First-principles data

gallium monoarsenide (GaAs), Zr-on-Ga substitution, charge 0, spin 1/2, about D2 symmetry, nucleus: As with 3 Ga at 2.44 to 2.45 Å and 1 Zr at 2.61 Å, 2.61 Å from the atom with the most spin, mean of 4 alike by DD-PBE0 on HSE06 geometries → ⁷⁵As NQCC -106 MHz, spin density integrated over the atom's Voronoi cell 0.021 electrons